Computed values

We ran r2SCAN+D3(BJ) on LuHBr (space group #166) (on the lattice of LuHCl) and found that its computed band gap is 0.00 eV.
When CaTlSeI (space group #160) is calculated with hybrid DFT (HSE06), the computed band gap is 2.76 eV.